Simulation summary

crystal	system	method	remark	result
freestanding HfO2 membrane with (110) faces and 6 cation layers, derived from the tetragonal P42/nmc polymorph	planes indexed in a 3.6 × 3.6 × 5.2 Å lattice, strained by -1.5% along both in-plane axes, bare surfaces	HSE06 on r2SCAN+rVV10 geometries	not checked against measurements; it may have no barrier to the lower form; only metastable	surface energy per unit area (mean of both faces, relative to the equally strained crystal) 1.7 J/m^2; E − E_bulk(monoclinic P21/c, unstrained) 637.7 meV per cation; unsigned vacuum potential jump ΔV_vac between opposite faces 0.01 eV
a free-standing (001) film of 6 cation layers cut from monoclinic (P21/c) ZrO2	with 1 × (O replaced by 2 Cl) on each face per 27 Å² cell	one-shot HSE06 on r2SCAN+rVV10 orbitals and geometries	not checked against measurements	surface energy per unit area (mean of both faces, relative to the crystal and free HCl and H2O at 0 K) 0.6 J/m^2; total energy referenced to the monoclinic (P21/c) bulk crystal and isolated HCl and H2O at T = 0 K 177.8 meV per cation; total-energy change per oxygen atom of the bare film replaced by 2 Cl, with uptake of HCl and release of H2O (exothermic if negative) -1.406 eV; ionisation potential shift relative to the clean slab (measured from the bulk valence band maximum, averaged over the two faces) 0.78 eV
slab model of the monoclinic Hf0.5Zr0.5O2 (010) surface (P21/c, free-standing, 6 cation layers)	alternating planes of hafnium and zirconium, uptake of 4 H2O per 27 Å² cell on each face	PBEsol on r2SCAN+rVV10 geometries	the same calculation in r2SCAN+rVV10 missed its lab check	surface energy per unit area (mean of both faces, relative to the crystal and free H2O at 0 K) -1.1 J/m^2; ΔE_ads per H2O vs. the bare slab (exothermic if negative) -1.042 eV